Relaxed structures from a DFT study of Pt on Te's site in free-standing monolayer 2H-MoTe2

They can include metastable forms and reference structures, such as a clean host or a free molecule. Learned potentials proposed many of the starting structures, and made any amorphous part.

A slab (Mo36PtTe71, charge -2, net moment 2 μB), relaxed in rev-vdW-DF2:
108
Lattice="21.2289 0 0 -10.6145 18.3848 0 0 0 20" pbc="T T F"
Te 3.568 2.034 8.144
Te 17.664 2.034 8.144
Te -1.773 5.132 8.148
Te 1.776 5.137 8.144
Te -8.826 17.347 8.148
Te 8.826 17.345 8.145
Te 0.004 2.046 8.203
Te 7.091 2.035 8.215
Te 10.616 2.04 8.248
Te 14.14 2.035 8.215
Te 8.845 5.106 8.237
Te 12.386 5.106 8.237
Te -3.537 8.186 8.215
Te 0.001 8.178 8.237
Te 3.539 8.187 8.215
Te 7.075 8.171 8.236
Te 14.155 8.171 8.236
Te -5.304 11.237 8.249
Te -1.766 11.244 8.223
Te 1.768 11.245 8.223
Te 5.305 11.238 8.249
Te 8.846 11.238 8.237
Te 12.385 11.238 8.237
Te -7.063 14.293 8.215
Te -3.529 14.297 8.223
Te 0.001 14.3 8.239
Te 3.53 14.297 8.222
Te 7.064 14.293 8.215
Te -5.3 17.361 8.237
Te -1.761 17.357 8.223
Te 1.763 17.357 8.223
Te 5.302 17.36 8.237
Te 5.294 5.099 8.252
Te 15.936 5.099 8.251
Te 10.615 8.172 8.253
Te 10.615 14.315 8.25
Mo 1.875 3.125 9.942
Mo 19.361 3.117 9.944
Mo 10.611 18.274 9.944
Mo 3.513 0.018 10.002
Mo 7.1 0.001 10.031
Mo 14.13 0.001 10.031
Mo 17.719 0.017 10.002
Mo 5.304 3.009 10.017
Mo 15.928 3.01 10.017
Mo 8.835 3.065 10.044
Mo 12.396 3.064 10.044
Mo 0.002 6.097 10.002
Mo 7.081 6.132 10.041
Mo 14.15 6.131 10.041
Mo -3.489 6.151 10.018
Mo 3.489 6.153 10.018
Mo -5.301 9.182 10.044
Mo -1.78 9.211 10.031
Mo 1.782 9.212 10.031
Mo 5.303 9.183 10.044
Mo -7.082 12.267 10.044
Mo -3.52 12.268 10.042
Mo 0.001 12.251 10.04
Mo 3.521 12.268 10.042
Mo 7.083 12.267 10.044
Mo 10.615 12.253 10.041
Mo -5.296 15.301 10.031
Mo -1.773 15.324 10.04
Mo 1.775 15.324 10.04
Mo 5.297 15.301 10.031
Mo -8.802 15.352 10.018
Mo 8.803 15.352 10.018
Mo 0.001 18.365 10.042
Mo 10.615 6.117 10.05
Mo 8.836 9.198 10.05
Mo 12.395 9.199 10.051
Pt 0.008 2.049 11.397
Te 3.484 2.038 11.829
Te 7.062 2.034 11.848
Te 10.616 2.037 11.84
Te 14.169 2.034 11.848
Te 17.747 2.037 11.829
Te -1.735 5.059 11.826
Te 1.738 5.062 11.829
Te 5.27 5.085 11.8
Te 15.96 5.085 11.801
Te 0.001 8.15 11.805
Te -3.521 8.162 11.848
Te 3.523 8.163 11.849
Te 10.615 8.172 11.849
Te -5.301 11.238 11.839
Te 5.303 11.239 11.839
Te -7.076 14.319 11.848
Te 0.001 14.3 11.841
Te 7.077 14.318 11.848
Te 10.615 14.343 11.802
Te -8.87 17.417 11.826
Te -5.325 17.375 11.805
Te 5.327 17.375 11.805
Te 8.869 17.415 11.828
Te 8.836 5.103 11.856
Te 12.395 5.103 11.855
Te 7.068 8.165 11.856
Te 14.163 8.165 11.856
Te -1.765 11.234 11.853
Te 1.766 11.235 11.853
Te 8.847 11.247 11.856
Te 12.383 11.247 11.856
Te -3.537 14.304 11.854
Te 3.538 14.304 11.854
Te -1.771 17.361 11.853
Te 1.773 17.361 11.854
